Simulation summary

crystal	case	theory	remark	initial-state O 1s core-level binding energy shift relative to the O average in the defect-free film [eV]	initial-state O 1s core-level shift (CLS) from the same atom's binding energy in the pristine structure [eV]
reduced-density amorphous InGaZnO4 (ρ = 5.24 g cm⁻³)	O atom (bonded to 1 In, 1 Ga and 2 Zn; 2.87 Å from the defect) at an O vacancy (charge +2; the missing O was bonded to 2 In and 2 Zn; nearest metals In at 2.4 Å, Zn at 2.4 Å, Zn at 2.5 Å, In at 2.7 Å and Ga at 3.4 Å)	r²SCAN	not checked against measurements; a learned potential made the glass; without the cell's charged background, about 0.2 eV higher per unit of positive charge; with the core hole its sign may differ	0.31	0.43
amorphous In-Ga-Zn-O (In:Ga:Zn = 2:1:2)	O atom (bonded to 2 In and 1 Zn; 3.19 Å from the defect) at interstitial H (charge -1; as a hydroxyl; nearest metals Zn at 2.6 Å, In at 2.7 Å, In at 2.7 Å, In at 2.8 Å and Zn at 3.0 Å)	r²SCAN	not checked against measurements; a learned potential made the glass; metals trap two of the electrons, and in HSE06 such forms are almost never as stable as charge +1; includes a lasting rearrangement of the glass; without the cell's charged background, about 0.2 eV higher per unit of positive charge; with the core hole its sign may differ	-0.33	0.05